DFT results

With r²SCAN ΔSCF on r²SCAN+rVV10 geometries, we obtain for a C atom (in C4H10O3P; bonded to 2 H and 2 C; C-C 1.52 Å) of reacted BuPO3H2 (split into C4H10O3P (on Si) and H (on O)) on dried amorphous SiO2 substrate with exposed, strained silicon sites and 1.4 × 10¹⁴ free OH groups per cm² (coverage 0.69 per nm²) (remark: not checked against measurements; one small patch, and a learned potential made the glass; the surface is metastable, as it has a lower form; other products may be lower) a core-level C 1s binding-energy shift (relative to C bonded to 2 H and 2 C in gaseous BuPO3H2, 1.52 and 1.52 Å from its heavy neighbours) of 0.01 eV, an initial-state part of the C 1s shift (relative to C bonded to 2 H and 2 C in gaseous BuPO3H2, 1.52 and 1.52 Å from its heavy neighbours) of 0.53 eV and a final-state (screening) part of the C 1s shift (relative to C bonded to 2 H and 2 C in gaseous BuPO3H2, 1.52 and 1.52 Å from its heavy neighbours) of -0.52 eV.
Calculations on a C atom (in C5H15N2Si; bonded to 3 H and N; C-N 1.45 Å; one of 2 alike) of reacted SiMe2(NMe2)2 (split into C5H15N2Si (on Mo) and CH3 (on Mo)) on bare (110)-oriented molybdenum surface (coverage 0.89 per nm²) with r²SCAN ΔSCF on r²SCAN+rVV10 geometries (remark: not checked against measurements; other products may be lower) yield a C 1s core-level shift relative to C bonded to 3 H and N in gas-phase SiMe2(NMe2)2 after adding the work function of the adsorbate-free surface of -0.94 eV, an initial-state part of the C 1s shift (relative to C bonded to 3 H and N in gaseous SiMe2(NMe2)2, after adding the adsorbate-free surface's work function) of 1.06 eV and a final-state (screening) part of the C 1s shift (relative to C bonded to 3 H and N in gaseous SiMe2(NMe2)2, after adding the adsorbate-free surface's work function) of -2.00 eV.
With r²SCAN ΔSCF on r²SCAN+rVV10 geometries, we obtain for a C atom (bonded to H, 2 C and Ru, and to 3 Ru of the surface) of intact adsorbed Ru(EtCp)2 on bare (0001)-oriented ruthenium surface (coverage 0.99 per nm²) (remark: not checked against measurements; at best metastable, as a reacted form is lower) a shift in carbon 1s binding energy from that of carbon bonded to H, 2 C and Ru in gaseous bis(ethylcyclopentadienyl)ruthenium, 1.43, 1.43 and 2.18 Å from its non-hydrogen neighbors, once the adsorbate-free surface's work function is added of 0.81 eV, an initial-state part of the C 1s shift (relative to C bonded to H, 2 C and Ru in gaseous Ru(EtCp)2, 1.43, 1.43 and 2.18 Å from its heavy neighbours, after adding the adsorbate-free surface's work function) of 3.26 eV and a final-state (screening) part of the C 1s shift (relative to C bonded to H, 2 C and Ru in gaseous Ru(EtCp)2, 1.43, 1.43 and 2.18 Å from its heavy neighbours, after adding the adsorbate-free surface's work function) of -2.45 eV.
With PBEsol ΔSCF on r²SCAN+rVV10 geometries, we obtain for a C atom (bonded to H and 2 C, and to Hf of the surface) of intact adsorbed MgCp2 on hydroxylated monoclinic HfO2(-111), with 2.3 terminal OH and 2.3 bridging OH per nm² (coverage 0.76 per nm²) (remark: not checked against measurements; partly dissociated, with a bond stretched by over 18%) a ΔEB(C 1s) relative to C bound to H, 2 C and Mg in the free Mg(C5H5)2 molecule of -1.51 eV.
With r²SCAN ΔSCF on r²SCAN+rVV10 geometries, we obtain for a C atom (in C4H13N2Si; bonded to 3 H and N; C-N 1.45 Å) of reacted SiH(NMe2)3 (split into C4H13N2Si (on Si) and C2H6N (on Si)) on Si(100)-p(2×2) (clean, buckled dimers) (coverage 0.85 per nm²) (remark: not checked against measurements; other products may be lower) a C 1s core-level shift relative to C bonded to 3 H and N in gas-phase SiH(NMe2)3 of -0.18 eV, an initial-state contribution to the C 1s core-level shift relative to C bonded to 3 H and N in gas-phase SiH(NMe2)3 of 1.38 eV and a final-state (screening) part of the C 1s shift (relative to C bonded to 3 H and N in gaseous SiH(NMe2)3) of -1.56 eV.